When Co3Mn3Zr3Si2Ge (Imm2) is calculated with hybrid DFT (HSE06) (remark: doubtful: it includes the strain energy of another functional's geometry), the ΔE_mix vs. F-43m ZrMnCoGe and F-43m ZrMnCoSi is 0.729 meV per atom.